Computed values

[a calculation of the electrons' pair interaction (RPA screening on LDA's bands)] tetragonal LiFeAl2 [P4/mmm, no. 123]: Fermi-surface-averaged screened Coulomb interaction μ = 0.29